{"compound": "gallium phosphide (GaP)", "system": "-1% biaxial strain in the (110) plane", "method": "LDA", "lowest q = 0 optical phonon frequency ν_opt (minus sign if imaginary) [cm-1]": 371.6}
{"compound": "Al3As2Sb", "space_group": "No. 44", "system": "+1% uniaxial strain along [010]", "method": "MACE-MPA-0 (machine-learned potential)", "lowest q = 0 optical phonon frequency ν_opt (minus sign if imaginary) [cm-1]": 79.11}
{"compound": "Pb3S2Te", "space_group": "No. 164", "method": "PET-MAD-S 1.6 (machine-learned potential)", "lowest q = 0 optical phonon frequency ν_opt (minus sign if imaginary) [cm-1]": 34.89}
{"compound": "AlGa2As2Sb", "space_group": "No. 44", "system": "-2.25% uniaxial strain along [100], other dimensions held", "method": "PET-OMAD-S (machine-learned potential)", "lowest q = 0 optical phonon frequency ν_opt (minus sign if imaginary) [cm-1]": 61.59}
{"compound": "MgSe", "space_group": "P63mc", "method": "PBE", "lowest q = 0 optical phonon frequency ν_opt (minus sign if imaginary) [cm-1]": 31.03, "mean high-frequency relative permittivity": 4.644, "n_∞ (orientational average)": 2.155, "birefringence (n_e − n_o)": 0.009, "experiment": "MgSe (rock salt, Fm-3m): electronic permittivity 5.9, refractive index 2.44 (at 589 nm)"}
{"compound": "L10 ZnPd", "space_group": "No. 123", "system": "+1.6% uniaxial strain along [001]", "method": "r²SCAN", "remark": "doubtful", "lowest q = 0 optical phonon frequency ν_opt (minus sign if imaginary) [cm-1]": 153.3}
{"compound": "Pd2ThH2", "space_group": "No. 191", "method": "PBEsol", "lowest q = 0 optical phonon frequency ν_opt (minus sign if imaginary) [cm-1]": 57.01}
{"compound": "GaScO3", "space_group": "No. 155", "method": "PBEsol", "lowest q = 0 optical phonon frequency ν_opt (minus sign if imaginary) [cm-1]": 171.9}
{"compound": "ordered In0.25Al0.75N", "space_group": "No. 156", "system": "at 4 GPa", "method": "PBEsol", "lowest q = 0 optical phonon frequency ν_opt (minus sign if imaginary) [cm-1]": 91.78, "mean high-frequency relative permittivity": 5.312}
{"compound": "InScYN3", "space_group": "No. 156", "method": "PBE", "lowest q = 0 optical phonon frequency ν_opt (minus sign if imaginary) [cm-1]": 98.05, "mean high-frequency relative permittivity": 9.349}
{"compound": "ordered GaP0.75Sb0.25", "space_group": "No. 38", "method": "MACE-MPA-0 (machine-learned potential)", "lowest q = 0 optical phonon frequency ν_opt (minus sign if imaginary) [cm-1]": 57.23}
{"compound": "Zn5SSe2Te2", "space_group": "R3m", "method": "PBEsol", "lowest q = 0 optical phonon frequency ν_opt (minus sign if imaginary) [cm-1]": 32.63}
{"compound": "Co6PtFe", "space_group": "No. 63", "method": "PET-OMat-S (machine-learned potential)", "lowest q = 0 optical phonon frequency ν_opt (minus sign if imaginary) [cm-1]": 98.33}
{"compound": "MgPbSSe", "space_group": "No. 25", "method": "PET-OMAD-S (machine-learned potential)", "lowest q = 0 optical phonon frequency ν_opt (minus sign if imaginary) [cm-1]": 68.84}
{"compound": "HfWO5", "space_group": "Pmc21", "method": "PET-OMat-S (machine-learned potential)", "lowest q = 0 optical phonon frequency ν_opt (minus sign if imaginary) [cm-1]": 57.05}
{"compound": "Ga2BiLaO6", "space_group": "No. 121", "method": "SevenNet-l3i5 (machine-learned potential)", "lowest q = 0 optical phonon frequency ν_opt (minus sign if imaginary) [cm-1]": -165.7}
{"compound": "ordered CdSe0.5Te0.5", "space_group": "No. 160", "system": "on the lattice of Hg2SeTe", "method": "SevenNet-l3i5 (machine-learned potential)", "lowest q = 0 optical phonon frequency ν_opt (minus sign if imaginary) [cm-1]": 31.15}
{"compound": "ordered Ta0.5Nb0.5C", "space_group": "No. 166", "system": "+1.5% uniaxial strain along [0001]", "method": "PBEsol", "lowest q = 0 optical phonon frequency ν_opt (minus sign if imaginary) [cm-1]": 98.50}
{"compound": "indium arsenide (InAs)", "system": "-4.5% biaxial strain in the (001) plane, other dimensions held", "method": "PBEsol+D3", "lowest q = 0 optical phonon frequency ν_opt (minus sign if imaginary) [cm-1]": 244.2}
{"compound": "ordered Si0.125Ge0.875", "space_group": "No. 38", "system": "+2% uniaxial strain along [010], other dimensions held", "method": "Tersoff (force field)", "lowest q = 0 optical phonon frequency ν_opt (minus sign if imaginary) [cm-1]": 109.5}
{"compound": "tetragonal hafnium oxide", "system": "+1% uniaxial strain along [001]", "method": "PET-OMat-S (machine-learned potential)", "lowest q = 0 optical phonon frequency ν_opt (minus sign if imaginary) [cm-1]": 47.23}
{"compound": "Al3CuPt", "space_group": "No. 156", "system": "+2% biaxial strain in the (0001) plane, other dimensions held", "method": "r²SCAN", "lowest q = 0 optical phonon frequency ν_opt (minus sign if imaginary) [cm-1]": 103.2}
{"compound": "ordered CuSe0.25Te0.75", "space_group": "No. 187", "method": "PET-OMat-S (machine-learned potential)", "lowest q = 0 optical phonon frequency ν_opt (minus sign if imaginary) [cm-1]": 20.57}
{"compound": "ordered Hf0.25Zr0.25Ti0.5Si2", "space_group": "No. 38", "method": "PBEsol", "lowest q = 0 optical phonon frequency ν_opt (minus sign if imaginary) [cm-1]": 145.4}